Calculated properties

When Cd2GaMg (Cmcm) is calculated with M06-SX, the density of states within about 0.4 eV of the Fermi level is 0.240 states/eV per atom.
We ran GGA-PBEsol on a neutral missing Cu atom (site 1 of 2) in Cu3Pt2 (C2/m) (30-atom host supercell) and found that its density of states within about 0.4 eV of the Fermi level is 0.666 states/eV per atom.
We ran LDA on Ga substituting for Ir in IrAl3 (P63/mmc) (5.56% Ga) and found that its density of states within about 0.4 eV of the Fermi level is 0.234 states/eV per atom.
When Au on the Pd site (next to 8 Pd and 4 Sn) in AgPd2Sn (P4/mmm) (sublattice concentration 1/16) is calculated with HSE06, the density of states within about 0.4 eV of the Fermi level is 0.406 states/eV per atom.